DFT results

compound  space group  system  functional  remark  E_form [eV]
manganese(IV) oxide  Pnnm  neutral Li interstitial defect, 24-atom cell, chemical potentials of the pure elements  TM  doubtful: it includes the strain energy of another functional's geometry  -1.9